First-principles data

Zn_4/(2×1)-O/Mo(110) (θ_O = 0.5 ML, O at 3-fold hollow sites), energetically best mounded or standing shape | r2SCAN+rVV10 | smallest Zn-Zn separation within the cluster 2.40 Å | nearest-neighbor distance to a surface O atom 2.06 Å | net atomic charge summed over the cluster, Bader method 0.89 e | net spin magnetisation of the cluster by Hirshfeld partitioning 0.0 Bohr magnetons | cluster/support interaction energy with the isolated cluster kept at its adsorbed geometry (positive for attraction) 4.97 eV
4-atom Zn cluster on bare distorted cubic TaN(100), energetically best mounded or standing shape | GGA-PBEsol (remark: a soft, vacancy-free slab, unlike the real crystal) | smallest Zn-Zn separation within the cluster 2.50 Å | nearest-neighbor distance to a surface N atom 2.17 Å | net atomic charge summed over the cluster, Bader method -0.10 e | net spin magnetisation of the cluster by Hirshfeld partitioning 0.0 Bohr magnetons | cluster/support interaction energy with the isolated cluster kept at its adsorbed geometry (positive for attraction) 2.37 eV